| crystal | symmetry | functional | result | experiment |
|---|---|---|---|---|
| tetragonal Tl2ReCl5F | I4mm, tetragonal | HSE | computed smallest direct gap 2.97 eV | - |
| AgAlGeO4 | I-4 | HSE | computed smallest direct gap 3.92 eV; computed energy gap including spin-orbit interaction 3.39 eV | - |
| monoclinic cesium sodium chloride Cs5NaCl6 | C2/m, monoclinic | r2SCAN+rVV10 | Na–Cl nearest-neighbor distance 2.98 angstrom; Cs–Cl nearest-neighbor distance 3.36 angstrom | - |
| tetragonal intermetallic ZrRuPt2 | P4/mmm, tetragonal | r²SCAN | ε2 at 3 eV excluding the intraband (Drude) term 33; ε2 at 5 eV excluding the intraband (Drude) term 10 | - |
| orthorhombic intermetallic Y2NiPt | Amm2, orthorhombic | r²SCAN | 400–700 nm absorption cross section per volume of a sphere in water in the small-particle limit 19 μm²/μm³; 700–1350 nm absorption cross section per volume of a sphere in water in the small-particle limit 5.5 μm²/μm³ | - |
| orthorhombic C5H4Cl2N2O | Pna2_1, orthorhombic | r2SCAN+rVV10 | energy spacing of the two uppermost valence bands 0.00 eV | - |
| LaIr2Ge2 | P4/nmm | r²SCAN | intensity reflection coefficient at 450 nm 43 %; intensity reflection coefficient at 550 nm 49 %; intensity reflection coefficient at 633 nm 51 %; intensity reflection coefficient at 650 nm 51 % | - |
| Sc2ZrCo | Pnma | r²SCAN | ε2 at 3 eV excluding the intraband (Drude) term 17; ε2 at 5 eV excluding the intraband (Drude) term 6.3 | - |
| monoclinic potassium silver cobalt bromide KAgCoBr5 | C2/c, monoclinic | r2SCAN+U+rVV10 | ΔEf -0.84 eV atom⁻¹ | - |
| beta-V2O5 | P21/m | HSE | computed electronic band gap 2.89 eV | V2O5 (Pmmn): band gap 2.23 eV |
| Mg2Rh3Al | Cmmm | r²SCAN | color coordinate L* 78; a* -1; CIELAB b* 3; C*ab 3 | - |
| monoclinic intermetallic Ca8Ga2Sn | C2/m, monoclinic | r²SCAN | Sn 5p electron count per atom (filled states) 4.4; barycentre of the filled part of the Sn 5p band referenced to the Fermi energy -1.97 eV | - |
| monoclinic titanium rhodium silicide Ti2RhSi2 | C2/m, monoclinic | r²SCAN | unscreened Drude plasma energy 2.71 eV; minimum unscreened ħω_p over polarizations 2.42 eV; first (lowest) plasmon energy 18.96 eV; αs (opaque sample) 45 %; visible light transmittance of a 10 nm film 22 %; spectral width of the hyperbolic regime 0.00 eV | - |
| rhombohedral intermetallic La8Co3 | R-3, rhombohedral | r²SCAN | Vzz at the Co nucleus -4.94 ×10²¹ V/m²; ηQ(Co) 0.69; Co quadrupolar coupling magnitude 50.1 MHz; position of the highest-frequency peak in the cobalt NQR spectrum 10.2 MHz | - |
| orthorhombic hafnium tantalum nitride HfTaN2 | Pbcm, orthorhombic | r²SCAN | plasma energy 3.89 eV; Fermi velocity vF (rms) 4.82 ×10⁵ m/s; product of electrical resistivity ρ and carrier mean free path λ 16.5 ×10⁻¹⁶ Ω m²; minimum unscreened plasma frequency 1.82 eV; largest principal plasma frequency 5.41 eV; resistivity–mean free path product along the best axis 8.80 ×10⁻¹⁶ Ω m² | - |
| cubic intermetallic ScZrCoIr | F-43m, cubic | r²SCAN | ε2 at 3 eV excluding the intraband (Drude) term 16; ε2 at 5 eV excluding the intraband (Drude) term 15 | - |
| TmPt2Si | Pnma | r²SCAN | ε′(633 nm) 7.6; imaginary relative permittivity (2nk) at 633 nm 21 | - |
| tetragonal intermetallic Lu2Cu2In | P4/mbm, tetragonal | r²SCAN | elastic stiffness C11 139 GPa; elastic stiffness C12 58.7 GPa; elastic stiffness C13 67.6 GPa; elastic stiffness C33 113 GPa; elastic stiffness C44 58.1 GPa; elastic stiffness C66 40.3 GPa | - |
| orthorhombic radium silver sulfide RaAg4S3 | Cmcm, orthorhombic | r²SCAN | average Bader volume of Ag 18.9 Å^3; average Bader volume of Ra 30.6 Å^3; average Bader volume of S 25.2 Å^3 | - |
| hexagonal lanthanum neptunium bromide LaNpBr6 | P-6, hexagonal | r2SCAN+rVV10 | magnetic moment per atom 0.00 μ_B/atom | - |
| N2H9InP2O8 | Fdd2 | r²SCAN | band gap pressure coefficient 122 meV/GPa; computed V(dE_g/dV) -10.0 eV; computed hydrostatic deformation potential of the lowest direct gap (dE/d ln V) -10.0 eV; K 82.1 GPa | - |
| monoclinic NH4FePO4·H2O | Pc, monoclinic | r2SCAN+U+rVV10 | Vzz at the P nucleus 1.93 ×10²¹ V/m²; ηQ(P) 0.80 | - |
| tetragonal intermetallic La3InGa2 | P4/mmm, tetragonal | r²SCAN | bulk modulus 54 GPa | - |
| Na3HgAs | P21/m | r2SCAN+rVV10 | electron effective mass along b 0.13 m0; effective electron mass along a* 0.17 m0; effective electron mass in the c direction 0.30 m0 | - |